First-principles data

film of NbRh on BP (001); r2SCAN with HSE06 band edges (remark: this method failed its lab check); barrier height ΦBn 1.30 eV; barrier height ΦBp 0.65 eV